Relaxed structures from a DFT study of Ir on Si's site at the perfect screw dislocation in Si (Fd-3m)

They can include metastable forms and reference structures, such as a clean host or a free molecule. Learned potentials proposed many of the starting structures, and made any amorphous part.

The defect in the dipole's cell (IrSi575, charge +1, net moment 0.5 μB), relaxed in r2SCAN:
576
Lattice="20.3435 -18.8596 1.9249 19.8426 18.8596 -1.9245 0 0 15.3992" pbc="T T T"
Si 28.892 9.814 -0.951
Si 13.283 8.967 -0.693
Si 26.658 9.073 -0.729
Si 13.278 6.611 -0.626
Si 15.502 9.775 -0.556
Si 24.412 13.01 -0.574
Si 17.764 5.877 -0.461
Si 24.444 5.925 -0.525
Si 19.973 9.04 -0.494
Si 22.195 9.844 -0.534
Si 15.501 12.135 -0.528
Si 22.189 12.204 -0.485
Si 19.982 6.682 -0.448
Si 17.72 12.934 -0.449
Si 17.793 3.522 -0.317
Si 17.699 15.29 -0.32
Si 19.911 16.104 -0.296
Si 13.57 -0.452 0.05
Si 15.734 0.363 -0.026
Si 39.06 0.384 0.003
Si 19.85 18.457 -0.049
Si 5.596 0.442 0.079
Si 28.803 0.515 0.304
Si 24.649 -3.507 0.397
Si 13.503 -2.812 0.362
Si 5.485 2.787 0.359
Si 34.378 3.382 0.366
Si 26.869 -2.7 0.54
Si 11.318 -3.702 0.646
Ir 32.225 2.554 0.612
Si 7.716 3.511 0.609
Si 11.307 -6.021 0.722
Si 7.71 5.886 0.703
Si 29.146 -6.664 0.836
Si 30.019 6.67 0.865
Si 30.02 9.03 0.927
Si 9.055 -6.686 1.046
Si 9.925 6.655 1.049
Si 9.926 9.019 0.968
Si 31.361 -5.893 1.177
Si 27.766 6.005 1.184
Si 12.16 9.766 1.187
Si 25.547 9.849 1.243
Si 31.348 -3.514 1.267
Si 12.204 2.678 1.35
Si 27.76 3.687 1.278
Si 14.409 5.845 1.344
Si 25.545 12.214 1.302
Si 6.763 -2.663 1.378
Si 16.631 6.646 1.439
Si 23.326 6.706 1.41
Si 16.624 9.004 1.385
Si 23.319 9.064 1.374
Si 18.846 9.805 1.43
Si 14.372 12.936 1.374
Si 4.545 -3.486 1.499
Si 33.564 -2.747 1.496
Si 25.575 2.792 1.546
Si 14.425 3.486 1.494
Si 21.107 5.903 1.483
Si 18.837 12.162 1.47
Si 21.056 12.967 1.462
Si 10.285 -0.55 1.604
Si 18.92 2.735 1.639
Si 21.133 3.545 1.62
Si 21.028 15.322 1.601
Si 33.466 -0.37 1.776
Si 25.51 0.431 1.847
Si 23.344 -0.383 1.921
Si 2.196 0.416 1.904
Si 12.404 0.354 1.884
Si 18.99 0.384 1.907
Si 35.707 0.363 1.903
Si 16.783 -0.431 1.956
Si 6.676 -0.338 2.027
Si 19.15 -16.124 2.179
Si 21.362 -15.308 2.201
Si 21.279 -3.543 2.21
Si 16.832 -2.786 2.188
Si 35.612 2.705 2.239
Si 21.345 -12.952 2.334
Si 19.083 -6.71 2.341
Si 14.619 -3.589 2.292
Si 23.49 -2.727 2.258
Si 4.358 3.575 2.284
Si 16.852 -12.254 2.375
Si 23.563 -12.149 2.409
Si 16.859 -9.884 2.427
Si 23.565 -9.79 2.442
Si 19.085 -9.072 2.384
Si 14.631 -5.946 2.424
Si 21.303 -5.9 2.351
Si 14.616 -13.083 2.47
Si 25.791 -6.627 2.514
Si 10.154 -2.773 2.513
Si 12.413 -9.093 2.627
Si 25.784 -8.983 2.579
Si 12.416 -6.743 2.634
Si 28.042 -3.493 2.583
Si 31.13 3.54 2.565
Si 28.028 -5.861 2.702
Si 8.813 2.869 2.655
Si 31.133 5.885 2.741
Si 28.806 0.581 2.827
Si 8.71 0.563 2.931
Si 28.892 9.831 2.908
Si 7.934 -5.867 3.037
Si 11.059 5.851 3.041
Si 32.507 -6.741 3.099
Si 28.906 2.891 3.131
Si 7.946 -3.497 3.155
Si 30.249 -2.764 3.218
Si 11.061 3.484 3.183
Si 13.283 6.636 3.229
Si 26.661 6.719 3.167
Si 13.277 8.999 3.161
Si 26.661 9.076 3.15
Si 24.44 5.932 3.334
Si 15.501 9.789 3.289
Si 22.192 9.836 3.313
Si 15.492 12.15 3.313
Si 24.409 12.999 3.264
Si 34.7 -3.558 3.416
Si 17.757 5.868 3.385
Si 19.977 6.675 3.398
Si 19.971 9.033 3.352
Si 22.187 12.195 3.361
Si 17.715 12.941 3.401
Si 36.921 -2.781 3.541
Si 3.394 -2.718 3.48
Si 15.566 2.698 3.474
Si 17.782 3.511 3.527
Si 24.458 3.576 3.466
Si 17.691 15.297 3.531
Si 22.248 2.767 3.568
Si 19.903 16.108 3.557
Si 26.775 -0.335 3.723
Si 3.242 -0.377 3.819
Si 36.875 -0.429 3.777
Si 15.606 0.355 3.832
Si 22.294 0.415 3.834
Si 32.493 0.387 3.843
Si 39.08 0.385 3.83
Si 19.832 18.459 3.824
Si 13.38 -0.459 3.931
Si 20.105 -0.403 3.86
Si 5.406 0.437 3.897
Si 22.49 -16.093 4.1
Si 18.002 -15.345 4.123
Si 17.953 -3.571 4.127
Si 20.163 -2.756 4.107
Si 30.385 -0.541 4.132
Si 24.639 -3.486 4.243
Si 13.489 -2.804 4.211
Si 5.471 2.796 4.209
Si 34.506 3.485 4.246
Si 17.998 -12.992 4.277
Si 24.686 -12.931 4.336
Si 20.22 -12.184 4.266
Si 20.217 -9.825 4.31
Si 15.754 -6.73 4.335
Si 22.438 -6.659 4.3
Si 17.972 -5.928 4.26
Si 13.527 -12.249 4.441
Si 15.754 -9.089 4.368
Si 22.44 -9.019 4.352
Si 24.661 -5.85 4.396
Si 26.858 -2.663 4.363
Si 32.276 2.706 4.389
Si 26.909 -12.149 4.507
Si 13.536 -9.894 4.505
Si 26.91 -9.794 4.519
Si 11.258 -3.527 4.46
Si 7.657 3.685 4.495
Si 11.266 -5.902 4.558
Si 7.669 6.004 4.569
Si 29.148 -6.684 4.69
Si 30.003 6.679 4.721
Si 29.139 -9.042 4.765
Si 9.929 9.026 4.82
Si 30.013 9.036 4.782
Si 9.049 -6.666 4.905
Si 9.921 6.667 4.895
Si 31.399 -6.017 5.012
Si 31.411 -3.697 5.083
Si 27.795 5.892 5.052
Si 12.158 9.777 5.064
Si 25.53 9.874 5.093
Si 6.773 -2.696 5.198
Si 12.214 2.649 5.228
Si 27.796 3.517 5.16
Si 14.409 5.832 5.191
Si 16.625 9.002 5.228
Si 23.312 9.067 5.226
Si 25.53 12.228 5.156
Si 14.381 12.915 5.24
Si 4.551 -3.503 5.336
Si 14.434 3.469 5.348
Si 21.097 5.907 5.334
Si 16.631 6.641 5.287
Si 23.315 6.709 5.262
Si 18.849 9.803 5.277
Si 18.843 12.162 5.314
Si 21.063 12.97 5.308
Si 33.594 -2.801 5.36
Si 25.572 2.788 5.399
Si 21.04 15.328 5.444
Si 8.691 0.532 5.452
Si 18.909 2.737 5.486
Si 21.12 3.551 5.469
Si 6.572 -0.372 5.731
Si 33.662 -0.441 5.668
Si 18.97 0.383 5.733
Si 25.687 0.441 5.666
Si 16.78 -0.435 5.759
Si 23.464 -0.374 5.764
Si 2.196 0.414 5.802
Si 35.829 0.364 5.76
Si 12.301 0.323 5.878
Si 19.146 -16.124 6.013
Si 21.363 -15.316 6.041
Si 16.825 -2.787 6.029
Si 14.614 -3.595 6.137
Si 21.291 -3.53 6.064
Si 23.506 -2.717 6.116
Si 35.67 2.703 6.098
Si 4.352 3.573 6.137
Si 21.348 -12.959 6.18
Si 16.878 -12.215 6.227
Si 19.097 -9.053 6.236
Si 19.093 -6.695 6.194
Si 21.313 -5.888 6.203
Si 14.657 -13.018 6.326
Si 23.568 -12.156 6.257
Si 16.876 -9.857 6.279
Si 23.564 -9.799 6.29
Si 14.631 -5.951 6.264
Si 12.406 -9.09 6.45
Si 25.79 -9.015 6.422
Si 12.407 -6.732 6.436
Si 25.786 -6.652 6.357
Si 28.01 -3.5 6.403
Si 8.82 2.755 6.362
Si 31.115 3.49 6.45
Si 28.011 -5.867 6.544
Si 10.164 -2.883 6.506
Si 31.133 5.858 6.569
Si 30.363 -0.575 6.651
Si 10.266 -0.577 6.782
Si 28.886 9.826 6.759
Si 7.917 -5.861 6.897
Si 30.258 -2.882 6.925
Si 11.041 5.844 6.884
Si 32.502 -6.728 6.997
Si 7.915 -3.496 7.034
Si 11.028 3.477 7.006
Si 26.648 6.731 6.974
Si 13.283 8.964 7.005
Si 26.653 9.08 6.975
Si 28.913 2.764 7.097
Si 13.278 6.609 7.073
Si 15.504 9.768 7.14
Si 24.412 13.009 7.127
Si 17.764 5.878 7.238
Si 24.436 5.929 7.178
Si 19.973 9.039 7.206
Si 22.195 9.843 7.167
Si 15.505 12.124 7.164
Si 22.188 12.203 7.215
Si 17.723 12.929 7.248
Si 34.709 -3.59 7.282
Si 3.414 -2.721 7.321
Si 15.584 2.706 7.335
Si 24.448 3.573 7.316
Si 19.983 6.681 7.253
Si 36.919 -2.785 7.403
Si 22.238 2.767 7.411
Si 17.795 3.523 7.385
Si 17.704 15.285 7.376
Si 19.914 16.102 7.401
Si 32.399 0.325 7.546
Si 22.289 0.413 7.64
Si 19.855 18.454 7.648
Si 13.571 -0.452 7.749
Si 3.373 -0.376 7.676
Si 20.083 -0.403 7.687
Si 26.668 -0.37 7.71
Si 36.875 -0.435 7.672
Si 15.736 0.363 7.674
Si 39.063 0.385 7.703
Si 5.597 0.44 7.778
Si 22.482 -16.091 7.956
Si 18.036 -15.34 7.979
Si 17.944 -3.565 7.975
Si 20.155 -2.754 7.953
Si 28.787 0.534 7.985
Si 18.012 -12.986 8.125
Si 20.229 -12.181 8.114
Si 22.439 -6.663 8.15
Si 17.966 -5.922 8.109
Si 24.647 -3.504 8.096
Si 13.504 -2.812 8.062
Si 5.482 2.785 8.056
Si 34.527 3.47 8.084
Si 24.687 -12.93 8.194
Si 20.223 -9.824 8.158
Si 15.751 -9.083 8.219
Si 22.443 -9.021 8.2
Si 15.746 -6.725 8.187
Si 24.661 -5.863 8.243
Si 26.867 -2.696 8.238
Si 32.311 2.646 8.211
Si 13.525 -12.231 8.291
Si 11.318 -3.701 8.346
Si 7.714 3.51 8.307
Si 26.902 -12.13 8.404
Si 13.523 -9.867 8.354
Si 26.907 -9.779 8.395
Si 11.307 -6.02 8.422
Si 7.708 5.884 8.403
Si 29.144 -6.671 8.535
Si 29.143 -9.035 8.616
Si 30.016 6.672 8.561
Si 30.022 9.031 8.63
Si 9.923 6.651 8.749
Si 9.924 9.015 8.668
Si 9.052 -6.677 8.752
Si 31.359 -5.905 8.877
Si 27.765 6.006 8.882
Si 12.16 9.758 8.887
Si 25.546 9.85 8.949
Si 31.353 -3.531 8.968
Si 12.204 2.678 9.05
Si 27.754 3.687 8.968
Si 14.409 5.844 9.044
Si 25.544 12.215 9.005
Si 6.763 -2.665 9.079
Si 16.631 6.645 9.139
Si 23.326 6.706 9.116
Si 16.624 9.003 9.086
Si 23.319 9.065 9.078
Si 18.846 9.805 9.13
Si 14.383 12.899 9.077
Si 4.544 -3.486 9.199
Si 33.586 -2.808 9.21
Si 25.572 2.795 9.243
Si 14.425 3.486 9.194
Si 21.107 5.903 9.187
Si 18.838 12.161 9.17
Si 21.055 12.967 9.162
Si 10.285 -0.549 9.304
Si 18.923 2.737 9.345
Si 21.137 3.546 9.33
Si 21.029 15.322 9.301
Si 33.48 -0.465 9.486
Si 25.504 0.434 9.547
Si 23.34 -0.381 9.621
Si 2.2 0.415 9.603
Si 12.404 0.354 9.584
Si 18.99 0.385 9.609
Si 35.703 0.355 9.6
Si 16.783 -0.431 9.657
Si 6.676 -0.339 9.727
Si 19.158 -16.123 9.874
Si 21.368 -15.307 9.899
Si 21.281 -3.539 9.91
Si 16.832 -2.785 9.889
Si 21.347 -12.951 10.033
Si 19.089 -6.701 10.041
Si 14.62 -3.589 9.992
Si 23.491 -2.724 9.957
Si 35.663 2.699 9.954
Si 4.358 3.574 9.984
Si 16.881 -12.222 10.074
Si 23.565 -12.148 10.108
Si 16.875 -9.863 10.126
Si 23.565 -9.79 10.141
Si 19.096 -9.058 10.084
Si 14.632 -5.945 10.123
Si 21.307 -5.895 10.051
Si 14.658 -13.027 10.166
Si 25.791 -6.628 10.213
Si 10.154 -2.773 10.214
Si 12.415 -9.091 10.327
Si 25.785 -8.984 10.278
Si 12.417 -6.743 10.334
Si 28.042 -3.496 10.279
Si 31.163 3.478 10.258
Si 28.027 -5.864 10.4
Si 8.811 2.869 10.354
Si 31.158 5.842 10.405
Si 28.809 0.559 10.504
Si 8.71 0.563 10.631
Si 28.898 9.821 10.613
Si 7.934 -5.866 10.743
Si 11.058 5.85 10.742
Si 32.508 -6.752 10.799
Si 28.922 2.864 10.799
Si 7.946 -3.496 10.858
Si 30.251 -2.776 10.913
Si 11.059 3.483 10.883
Si 13.282 6.635 10.929
Si 26.671 6.712 10.872
Si 13.276 8.997 10.862
Si 26.666 9.071 10.853
Si 24.448 5.93 11.038
Si 15.502 9.782 10.996
Si 22.191 9.837 11.015
Si 15.495 12.14 11.024
Si 24.407 13 10.966
Si 34.721 -3.61 11.117
Si 17.757 5.869 11.087
Si 19.977 6.676 11.1
Si 19.97 9.033 11.054
Si 22.186 12.196 11.062
Si 17.715 12.939 11.102
Si 36.928 -2.793 11.239
Si 3.394 -2.718 11.18
Si 15.565 2.698 11.175
Si 17.782 3.512 11.23
Si 24.484 3.575 11.18
Si 17.693 15.295 11.234
Si 22.266 2.768 11.277
Si 19.904 16.107 11.259
Si 26.776 -0.34 11.415
Si 3.242 -0.378 11.519
Si 36.884 -0.44 11.469
Si 32.51 0.346 11.532
Si 15.606 0.355 11.532
Si 22.298 0.416 11.538
Si 39.086 0.381 11.526
Si 19.833 18.457 11.526
Si 13.381 -0.459 11.632
Si 20.107 -0.401 11.562
Si 5.407 0.437 11.597
Si 22.492 -16.094 11.8
Si 18.034 -15.347 11.833
Si 17.954 -3.569 11.828
Si 20.165 -2.754 11.807
Si 30.387 -0.554 11.819
Si 24.641 -3.486 11.941
Si 13.49 -2.804 11.911
Si 5.471 2.796 11.91
Si 34.534 3.483 11.942
Si 18.007 -12.99 11.978
Si 24.685 -12.931 12.036
Si 20.226 -12.182 11.968
Si 20.221 -9.823 12.01
Si 15.756 -6.727 12.035
Si 22.44 -6.658 12
Si 17.974 -5.925 11.96
Si 13.542 -12.244 12.139
Si 15.758 -9.085 12.068
Si 22.443 -9.018 12.052
Si 24.662 -5.85 12.095
Si 26.86 -2.666 12.059
Si 32.324 2.669 12.078
Si 26.908 -12.15 12.207
Si 13.54 -9.891 12.205
Si 26.909 -9.795 12.219
Si 11.258 -3.527 12.16
Si 7.656 3.686 12.195
Si 11.267 -5.902 12.258
Si 7.669 6.005 12.269
Si 29.146 -6.688 12.389
Si 30.036 6.632 12.407
Si 29.138 -9.045 12.464
Si 9.929 9.027 12.52
Si 30.028 9.002 12.478
Si 9.052 -6.672 12.609
Si 9.921 6.668 12.595
Si 31.398 -6.027 12.711
Si 31.41 -3.709 12.779
Si 27.818 5.879 12.751
Si 12.158 9.778 12.765
Si 25.532 9.872 12.793
Si 6.772 -2.694 12.899
Si 12.213 2.649 12.927
Si 27.877 3.505 12.87
Si 14.408 5.832 12.892
Si 16.625 9.001 12.934
Si 23.314 9.066 12.926
Si 25.531 12.226 12.855
Si 14.378 12.92 12.947
Si 4.551 -3.502 13.037
Si 33.606 -2.847 13.041
Si 14.432 3.469 13.047
Si 21.1 5.906 13.034
Si 16.63 6.641 12.989
Si 23.318 6.708 12.963
Si 18.848 9.805 12.979
Si 18.841 12.163 13.017
Si 21.062 12.971 13.01
Si 25.627 2.784 13.108
Si 21.039 15.329 13.147
Si 8.69 0.533 13.152
Si 18.912 2.737 13.187
Si 21.125 3.55 13.17
Si 33.687 -0.503 13.338
Si 6.571 -0.371 13.432
Si 18.97 0.384 13.434
Si 25.704 0.436 13.369
Si 35.834 0.352 13.448
Si 16.78 -0.435 13.459
Si 23.474 -0.372 13.464
Si 2.196 0.414 13.503
Si 12.3 0.323 13.578
Si 19.16 -16.13 13.723
Si 21.372 -15.317 13.748
Si 16.825 -2.786 13.729
Si 14.614 -3.595 13.837
Si 21.294 -3.529 13.764
Si 23.511 -2.716 13.816
Si 35.658 2.687 13.809
Si 4.355 3.574 13.84
Si 21.349 -12.96 13.883
Si 16.882 -12.215 13.928
Si 19.099 -9.053 13.936
Si 19.094 -6.695 13.894
Si 21.314 -5.887 13.903
Si 14.663 -13.02 14.027
Si 23.569 -12.156 13.959
Si 16.878 -9.857 13.979
Si 23.565 -9.798 13.991
Si 14.631 -5.951 13.964
Si 12.41 -9.092 14.15
Si 25.792 -9.014 14.122
Si 12.408 -6.734 14.136
Si 25.788 -6.651 14.057
Si 28.013 -3.496 14.1
Si 8.82 2.755 14.062
Si 28.013 -5.864 14.243
Si 10.163 -2.883 14.205
Si 31.243 3.439 14.206
Si 30.38 -0.569 14.336
Si 31.156 5.831 14.284
Si 10.266 -0.577 14.481
Si 7.918 -5.862 14.596
Si 30.263 -2.877 14.619
Si 11.041 5.846 14.584
Si 32.502 -6.727 14.699
Si 7.916 -3.496 14.734
Si 11.028 3.478 14.705
Si 26.659 6.724 14.669
Si 28.972 2.744 14.859
Si 34.704 -3.581 14.991
Si 3.413 -2.719 15.022
Si 15.582 2.706 15.033
Si 24.468 3.569 15.01
Si 36.918 -2.783 15.103
Si 22.251 2.766 15.107
Si 32.441 0.373 15.151
Si 22.294 0.411 15.339
Si 3.372 -0.375 15.378
Si 20.086 -0.403 15.387
Si 26.682 -0.377 15.413
Si 36.872 -0.434 15.372
Si 22.486 -16.092 15.662
Si 18.029 -15.349 15.683
Si 17.945 -3.565 15.674
Si 20.156 -2.755 15.652
Si 18.003 -12.995 15.828
Si 20.223 -12.186 15.816
Si 22.437 -6.665 15.85
Si 17.966 -5.923 15.809
Si 24.688 -12.929 15.895
Si 20.219 -9.829 15.859
Si 15.752 -9.085 15.919
Si 22.44 -9.023 15.901
Si 15.747 -6.726 15.887
Si 24.66 -5.865 15.943
Si 13.532 -12.232 15.994
Si 26.904 -12.127 16.105
Si 13.525 -9.867 16.054
Si 26.909 -9.776 16.096
Si 29.144 -9.03 16.316
